DFT results

compound, space group, method, atomic volume [A^3/atom]
cubic W4Ir3RhNi16, P-43m, MACE-MPA-0 (machine-learned potential), 12
monoclinic Ti2ZnAl2Ga, P2/m, r2SCAN meta-GGA, 15
monoclinic CsRbNa2Cd2O4, C2, SevenNet-0 (machine-learned potential), 19
tetragonal IrAuSn4, P4/mmm, PET-OMat-S (machine-learned potential), 24